Calculated properties

Mg₄IrNiIn₂ [P6̄m2], in the unit cell of Mg₄IrPtIn₂; vdW-DF3-opt1; average DOS within approximately ±0.2 eV of the Fermi level: 0.549 states/eV per atom
La₄Co₂ZnCd₂ [Pm], (001) biaxial strain, ε = -3%; WC; average DOS within approximately ±0.2 eV of the Fermi level: 0.877 states/eV per atom
RuCo5 [P-62m]; PBEsol; average DOS within approximately ±0.2 eV of the Fermi level: 1.463 states/eV per atom; spin polarization around the Fermi energy: 14.04 %; shear modulus (VRH average): 129.5 GPa; VRH-averaged elastic modulus E: 328.6 GPa; C11: 429.9 GPa; C12: 169.2 GPa
MgCeRu2P2 [P-3m1]; N12; average DOS within approximately ±0.2 eV of the Fermi level: 1.024 states/eV per atom
MnRuCl6 [C2/m]; LDA; average DOS within approximately ±0.2 eV of the Fermi level: 0.750 states/eV per atom; spin polarization around the Fermi energy: -18.27 %; largest on-site spin moment: 4.234 μ_B
Ag₂NiAu [P4/mmm], pressure: 3 GPa; HSE06 (remark: doubtful: the average over energy may be far from the value at the Fermi level itself, and can even change the other way); average DOS within approximately ±0.2 eV of the Fermi level: 0.380 states/eV per atom
B2 TiCo; EV93; average DOS within approximately ±0.2 eV of the Fermi level: 0.747 states/eV per atom; average Fermi velocity: 3.795 10⁵ m/s; spin polarization around the Fermi energy: 65.42 %; largest on-site spin moment: 1.112 μ_B
Eu4Sb2O [I4/mmm], +2.4% biaxial strain in the (001) plane; PBEsol (remark: doubtful: the average over energy may be far from the value at the Fermi level itself, and can even change the other way); average DOS within approximately ±0.2 eV of the Fermi level: 1.040 states/eV per atom